Simulation summary

Formula, Space group, Method, Result
Sn4O2F2IBr, "Cmm2, #35", SG4, electron band mass 0.36 m0
MgNbGa2, "P4/mmm, #123", r²SCAN, formation energy per atom -0.2 eV/atom